First-principles data

An aluminum-on-scandium substitution neighboring a zirconium-on-scandium substitution in cubic Sc2O3 (defect charge -1, C1 point symmetry) was studied in RPBE at r2SCAN's lattice, where its average distance between the defect Al and its 3 neighbouring O atoms in a supercell of 80 lattice sites sampled at a single k-point equals 1.933 Å.